Simulation summary

[DFT-PBEsol] MnP-type NiSi (Pnma): shear modulus = 89 GPa, Young's modulus = 229 GPa [observed: NiSi (Pnma): Young's modulus 132 GPa (average for polycrystalline thin film)]
[DFT-r2SCAN] O₆P₂Ru (No. 15): shear modulus = 47 GPa, Young's modulus = 119 GPa
[DFT-r2SCAN] Gd-Hf compound Gd₂Hf₃ (No. 63): shear modulus = 34 GPa, Young's modulus = 87 GPa
[DFT-PBEsol] NaRh5In4 (C2/m): shear modulus = 69 GPa, Young's modulus = 180 GPa